First-principles data

crystal	space group	functional	result
hexagonal Sc3Ag2Zn3	P-62m	r²SCAN	interband part of Im ε(ω) at a photon energy of 0.5 eV 77; interband part of Im ε(ω) at a photon energy of 0.75 eV 55; interband part of Im ε(ω) at a photon energy of 1 eV 28; interband part of Im ε(ω) at a photon energy of 1.25 eV 22; interband part of Im ε(ω) at a photon energy of 1.5 eV 20; interband part of Im ε(ω) at a photon energy of 2 eV 16
rhombohedral Ca3Au4	R-3	r²SCAN	interband part of Im ε(ω) at a photon energy of 0.5 eV 76; interband part of Im ε(ω) at a photon energy of 0.75 eV 42; interband part of Im ε(ω) at a photon energy of 1 eV 23; interband part of Im ε(ω) at a photon energy of 1.25 eV 19; interband part of Im ε(ω) at a photon energy of 1.5 eV 15; interband part of Im ε(ω) at a photon energy of 2 eV 15
orthorhombic Au3Sb	Pnma	r²SCAN	interband part of Im ε(ω) at a photon energy of 3 eV 11; interband part of Im ε(ω) at a photon energy of 5 eV 5.6
rhombohedral CaAgAu4In2	R-3m	r²SCAN	interband part of Im ε(ω) at a photon energy of 0.5 eV 77; interband part of Im ε(ω) at a photon energy of 0.75 eV 52; interband part of Im ε(ω) at a photon energy of 1 eV 47; interband part of Im ε(ω) at a photon energy of 1.25 eV 33; interband part of Im ε(ω) at a photon energy of 1.5 eV 20; interband part of Im ε(ω) at a photon energy of 2 eV 10
Sr2Ag2Zn3	C2/m	r²SCAN	interband part of Im ε(ω) at a photon energy of 3 eV 4.5; interband part of Im ε(ω) at a photon energy of 5 eV 3.0
monoclinic Y3AuGe3	C2/m	r²SCAN	interband part of Im ε(ω) at a photon energy of 3 eV 15; interband part of Im ε(ω) at a photon energy of 5 eV 8.5
rhombohedral SrMgPd2Ga4	R-3m	r²SCAN	interband part of Im ε(ω) at a photon energy of 3 eV 14; interband part of Im ε(ω) at a photon energy of 5 eV 6.3
hexagonal BaZrSe3	P63/mmc	r²SCAN+rVV10	interband part of Im ε(ω) at a photon energy of 0.5 eV 4.9; interband part of Im ε(ω) at a photon energy of 0.75 eV 5.5; interband part of Im ε(ω) at a photon energy of 1 eV 13; interband part of Im ε(ω) at a photon energy of 1.25 eV 3.7; interband part of Im ε(ω) at a photon energy of 1.5 eV 2.0; interband part of Im ε(ω) at a photon energy of 2 eV 3.5
tetragonal La4YBi5	I4/m	r²SCAN+rVV10	interband part of Im ε(ω) at a photon energy of 3 eV 13; interband part of Im ε(ω) at a photon energy of 5 eV 10
tetragonal V4Cr3Rh	P4/mmm	r²SCAN	interband part of Im ε(ω) at a photon energy of 0.5 eV 81; interband part of Im ε(ω) at a photon energy of 0.75 eV 49; interband part of Im ε(ω) at a photon energy of 1 eV 39; interband part of Im ε(ω) at a photon energy of 1.25 eV 32; interband part of Im ε(ω) at a photon energy of 1.5 eV 31; interband part of Im ε(ω) at a photon energy of 2 eV 29
tetragonal ScPd2Au	P4/mmm	r²SCAN	interband part of Im ε(ω) at a photon energy of 0.5 eV 2.7; interband part of Im ε(ω) at a photon energy of 0.75 eV 8.0; interband part of Im ε(ω) at a photon energy of 1 eV 20; interband part of Im ε(ω) at a photon energy of 1.25 eV 28; interband part of Im ε(ω) at a photon energy of 1.5 eV 38; interband part of Im ε(ω) at a photon energy of 2 eV 37
cubic Nb2CrFe	Fm-3m	r²SCAN	interband part of Im ε(ω) at a photon energy of 0.5 eV 64; interband part of Im ε(ω) at a photon energy of 0.75 eV 61; interband part of Im ε(ω) at a photon energy of 1 eV 61; interband part of Im ε(ω) at a photon energy of 1.25 eV 48; interband part of Im ε(ω) at a photon energy of 1.5 eV 45; interband part of Im ε(ω) at a photon energy of 2 eV 41
monoclinic Cu3Ag3Zn2	Pm	r²SCAN	interband part of Im ε(ω) at a photon energy of 3 eV 5.2; interband part of Im ε(ω) at a photon energy of 5 eV 4.1
Mn4InGeC2	P-6m2	r²SCAN	interband part of Im ε(ω) at a photon energy of 0.5 eV 50; interband part of Im ε(ω) at a photon energy of 0.75 eV 41; interband part of Im ε(ω) at a photon energy of 1 eV 25; interband part of Im ε(ω) at a photon energy of 1.25 eV 20; interband part of Im ε(ω) at a photon energy of 1.5 eV 27; interband part of Im ε(ω) at a photon energy of 2 eV 28
tetragonal FePd4Au3	P4/mmm	r²SCAN	interband part of Im ε(ω) at a photon energy of 3 eV 12; interband part of Im ε(ω) at a photon energy of 5 eV 4.9
Er2CoSi2	C2/m	r²SCAN	interband part of Im ε(ω) at a photon energy of 0.5 eV 39; interband part of Im ε(ω) at a photon energy of 0.75 eV 32; interband part of Im ε(ω) at a photon energy of 1 eV 27; interband part of Im ε(ω) at a photon energy of 1.25 eV 25; interband part of Im ε(ω) at a photon energy of 1.5 eV 20; interband part of Im ε(ω) at a photon energy of 2 eV 15
monoclinic La5B2N6	C2/m	r²SCAN	interband part of Im ε(ω) at a photon energy of 0.5 eV 0.00; interband part of Im ε(ω) at a photon energy of 0.75 eV 0.71; interband part of Im ε(ω) at a photon energy of 1 eV 6.4; interband part of Im ε(ω) at a photon energy of 1.25 eV 4.1; interband part of Im ε(ω) at a photon energy of 1.5 eV 3.9; interband part of Im ε(ω) at a photon energy of 2 eV 2.8
tetragonal LaSc2Al3	P4/mmm	r²SCAN	interband part of Im ε(ω) at a photon energy of 3 eV 14; interband part of Im ε(ω) at a photon energy of 5 eV 5.8
rhombohedral Mg7In6	R-3m	r²SCAN	interband part of Im ε(ω) at a photon energy of 3 eV 4.1; interband part of Im ε(ω) at a photon energy of 5 eV 0.95
monoclinic Pd8AlBi2	C2/m	r²SCAN	interband part of Im ε(ω) at a photon energy of 3 eV 11; interband part of Im ε(ω) at a photon energy of 5 eV 6.3
orthorhombic Ca3Zn2In9	Immm	r²SCAN	interband part of Im ε(ω) at a photon energy of 0.5 eV 77; interband part of Im ε(ω) at a photon energy of 0.75 eV 62; interband part of Im ε(ω) at a photon energy of 1 eV 40; interband part of Im ε(ω) at a photon energy of 1.25 eV 42; interband part of Im ε(ω) at a photon energy of 1.5 eV 36; interband part of Im ε(ω) at a photon energy of 2 eV 27
tetragonal Mg4AuIn3	P4/mmm	r²SCAN	interband part of Im ε(ω) at a photon energy of 3 eV 8.2; interband part of Im ε(ω) at a photon energy of 5 eV 2.4
YPdAg	I4mm	r²SCAN	interband part of Im ε(ω) at a photon energy of 3 eV 9.1; interband part of Im ε(ω) at a photon energy of 5 eV 11
ZrTiSbP	P63mc	r²SCAN	interband part of Im ε(ω) at a photon energy of 0.5 eV 57; interband part of Im ε(ω) at a photon energy of 0.75 eV 42; interband part of Im ε(ω) at a photon energy of 1 eV 35; interband part of Im ε(ω) at a photon energy of 1.25 eV 26; interband part of Im ε(ω) at a photon energy of 1.5 eV 20; interband part of Im ε(ω) at a photon energy of 2 eV 18